{"compound": "InTi3N", "space_group": "R-3m, no. 166", "system": "Pb replacing Ti (Pb_Ti), 1 in 21", "method": "DFT-HSE06", "calculated E_gap (HOMO-LUMO) [eV]": 0.000}
{"compound": "trirutile Bi2MgO6", "system": "Co replacing Bi (Co_Bi), 1 in 8", "method": "r2SCAN-L", "calculated E_gap (HOMO-LUMO) [eV]": 0.000}
{"compound": "ilmenite TiNiO3", "space_group": "R-3, no. 148", "system": "Fe replacing Ti (Fe_Ti), 1 in 8", "method": "DFT-HSE06", "remark": "not the ground state", "calculated E_gap (HOMO-LUMO) [eV]": 1.912, "total magnetization of the cell [Bohr magnetons]": 18, "maximum local spin moment [Bohr magnetons]": 2.432}
{"compound": "wurtzite ZnSe", "system": "Ge replacing Se (Ge_Se), 1 in 18", "method": "DFT (LDA)", "calculated E_gap (HOMO-LUMO) [eV]": 0.000}